r2SCAN+rVV10 run on rhombohedral UO2F2 (uranium difluoride dioxide) (space group R-3m) finished: bulk over shear modulus = 1.68, longitudinal sound speed = 3.41 km/s, transverse sound speed = 1.97 km/s, mean sound speed = 2.18 km/s, Debye temperature = 262 K, minimum lattice thermal conductivity = 0.66 W/(m K)